When F2NaO2U (P2_1/c) is calculated with r2SCAN+U shifted to the HSE06 gap, the refractive index at 589 nm (nearly perpendicular to the bc plane) is 1.74, the refractive index at 589 nm (along b) is 1.79 and the refractive index at 589 nm (at 4° from c) is 1.89.